Computed values

orthorhombic Cu2GeSe3 was studied in HISS, where its density of states within about 0.4 eV of the Fermi level equals 0.017 states/eV per atom.
Within r²SCAN, a neutral oxygen vacancy (V_O) (site 2 of 3) in Lu2TiO5 (C2/c) (32-atom supercell) is found to have a computed widest gap near the Fermi level of 2.744 eV and a computed gap between filled and empty levels of 0.639 eV.